DFT results

We ran DFT (r2SCAN) on HfZrSi4 (space group P-1) and found that its vt (polycrystal) is 3.932 km/s and its Debye temperature from elastic constants is 507.9 K.

When Zn4Si3GeO12 (space group R3) is calculated with rigid-ion Morse (force field), the vt (polycrystal) is 4.048 km/s and the Debye temperature from elastic constants is 649.1 K.

When Rb2SrZn2SeS3 (space group Cm) is calculated with MACE-MPA-0 (machine-learned potential), the vt (polycrystal) is 1.912 km/s and the Debye temperature from elastic constants is 208.0 K.

When W2AlGaSe8 (space group Cm) is calculated with DFT (PBEsol), the vt (polycrystal) is 2.152 km/s and the Debye temperature from elastic constants is 259.1 K.

We ran DFT (r2SCAN) on Ti2TaSiGe5 (space group C2) and found that its vt (polycrystal) is 3.824 km/s and its Debye temperature from elastic constants is 502.7 K.

When Ni8Sb (space group I4/mmm) is calculated with DFT (PBEsol), the vt (polycrystal) is 2.883 km/s and the Debye temperature from elastic constants is 429.6 K.

When Ba4V2Se5S3 (space group P1) is calculated with PET-OMat-S (machine-learned potential), the vt (polycrystal) is 1.740 km/s and the Debye temperature from elastic constants is 184.8 K.

We ran SevenNet-l3i5 (machine-learned potential) on NiPtAg4Cu10 (space group Pm) and found that its vt (polycrystal) is 1.872 km/s and its Debye temperature from elastic constants is 262.8 K.

When BaSr3Ag4As2Sb2 (space group Cm) is calculated with MACE-MPA-0 (machine-learned potential), the vt (polycrystal) is 2.037 km/s and the Debye temperature from elastic constants is 222.2 K.

We ran MACE-MPA-0 (machine-learned potential) on Ti6MoWSi8 (space group Cmmm) and found that its vt (polycrystal) is 3.263 km/s and its Debye temperature from elastic constants is 447.1 K.

When Ta2Nb3Fe (space group Cm) is calculated with PET-OMat-S (machine-learned potential), the vt (polycrystal) is 1.871 km/s and the Debye temperature from elastic constants is 245.0 K.

When Ta2MoW2CrN6 (space group C2/m) is calculated with PET-OMat-S (machine-learned potential), the vt (polycrystal) is 4.006 km/s and the Debye temperature from elastic constants is 612.2 K.